Calculated properties

Compound; System; Method; Remark; Result
clean Ir(111); "reaction Ti(NMe2)3* → Ti(NMe2)2* + NMe2* (further dissociation; following Ti(NMe2)4 → Ti(NMe2)3* + NMe2*; the grafted Ti is bonded to three Ir of the surface), 1.02 nm² slab cell"; transition-state theory on RPBE//r²SCAN+rVV10; not checked against measurements; "log10 k (k in s⁻¹) at 100 °C 2.4; log10 k (k in s⁻¹) at 200 °C 4.6; log10 k (k in s⁻¹) at 300 °C 6.1; log10 k (k in s⁻¹) at 400 °C 7.1"
elemental silicon (Si); interstitial N atom, charge -1, C2 symmetry, local vibrational mode: the 2nd highest of 2; r²SCAN; -; "wave number within the harmonic approximation 666 1/cm; harmonic vibrational frequency (64-site supercell, single k-point) 679 1/cm; harmonic vibrational frequency with the defect's ¹⁴N replaced by ¹⁵N 662 1/cm"
subsurface interstitial F in stepped Mo(321); most stable subsurface site at depths of 2.15 to 4.3 Å, 1.8 F per nm²; rev-vdW-DF2; -; "vertical position of F above the clean surface's outermost atoms -4.46 Å; nearest F–Mo separation 2.05 Å; net Bader charge of F -0.81 e"
ZrO2 in the tetragonal P42/nmc phase; coherent with the (111) plane of the polar phase at 0% biaxial strain, in its own most stable orientation; r²SCAN; not checked against measurements; "smallest pseudocubic lattice constant 5.091 Å; intermediate pseudocubic lattice parameter 5.093 Å; max(apc, bpc, cpc) 5.235 Å"
NO adsorbed on Ru(10-15); -; detailed balance with unit sticking on optB88-vdW//rev-vdW-DF2; the same calculation in rev-vdW-DF2 missed its lab check on binding energies; "log10(kd/s⁻¹) for desorption at 200 °C -15.7; log10(kd/s⁻¹) for desorption at 300 °C -10.0; log10(kd/s⁻¹) for desorption at 400 °C -6.0"
bare TiN(100); ordered monolayer of the amine C8H19N (R-NH2 → RNH2*, R = octyl); optB88-vdW on rev-vdW-DF2 geometries; "not checked against measurements; a small difference, which magnifies errors"; "differential reaction energy per molecule from 3.20 to 3.74 molecules/nm² (negative = favorable) -1.4 eV; differential reaction energy per molecule from 3.74 to 4.48 molecules/nm² (negative = favorable) -1.6 eV"
CsCl-type RuSi(110) capped with a thin melt-quenched TiN layer; 44 atoms/nm² layer, averaged over 2 samples, 96 Å² surface cell; r²SCAN; "not checked against measurements; a learned potential made the layer; so thin a layer can crystallize, which makes the result depend on the cell; a wider cell would probably scatter more"; "share of surface-reflected electrons that conserve k∥ 0.76; interband share of electron reflection 0.25"
dried non-crystalline SiO2 with strained, surface-exposed Si and free OH at an areal density of 1.4 nm⁻²; "C atom (in C6H16HfN2; bonded to 3 H and N; C-N 1.47 Å) of reacted Hf(NEtMe)4 (split into C6H16HfN2 (on O and Si) and 2 × C3H8N (on Si)), coverage 0.69 × 10¹⁴ cm⁻²"; r²SCAN+rVV10; "one small patch, and a learned potential made the glass; the surface is metastable, as it has a lower form; other products may be lower"; "C-H bond length (min) 1.08 Å; maximum bond distance r_max(C–H) 1.09 Å; height above the topmost non-hydrogen atom of the adsorbate-free surface -0.7 Å"